With r²SCAN, we obtain for substitutional N on an O site with added H near the amorphous Al$_{2}$O$_{3}$/amorphous InGaZnO$_{4}$ interface (2.7 Å into the amorphous InGaZnO4 from interface 2) (remark: one site in one model; the defect moves or rebonds away from this site; an unsure charge correction; the passivant doesn't stay bonded at the defect; a nearby site is lower; a lower state of another sort isn't counted; includes a wider rearrangement of the stack; not checked against measurements) a H dissociation energy to interstitial H 4.7 Å into a-InGaZnO$_{4}$, E$_{F}$ at the VBM of a-InGaZnO$_{4}$ of -0.86 eV.
With PBEsol ΔSCF on r2SCAN+rVV10 geometries, we obtain for a C atom (bonded to 3 H and Al; one of 3 alike) of intact adsorbed AlMe3 on silicon (100) surface (2×1) whose dimers each carry one hydrogen atom and one NH$_{2}$ group, with all the groups on the same side of the row (coverage 0.85 per nm²) (remark: not checked against measurements) a ΔBE(C 1s) vs. C bonded to 3 H and Al in AlMe3(g) of -2.42 eV.
Calculations on Au at an interstitial site in hafnon (hafnium orthosilicate) with DD-RSH-CAM yield a distance between Au and its nearest neighbor O in the +3 charge state of 1.92 angstrom, a distance between Au and its nearest neighbor O in the +2 charge state of 2.01 angstrom, a distance between Au and its nearest neighbor O in the +1 charge state of 2.04 angstrom and a distance between Au and its nearest neighbor Si in the -1 charge state of 2.26 angstrom.
Calculations on Co at a substitutional site in germanium-I (neutral, 1 unpaired electron, 1e20 defects/cm³) with r2SCAN + T-matrix and Boltzmann transport (remark: this method missed its lab check; leaves out scattering by the defect's spin or reorientation) yield a phonon thermal conductivity degradation (T = 300 K) of 44 % and an increase in inverse thermal conductivity at 300 K of 13 m K/kW.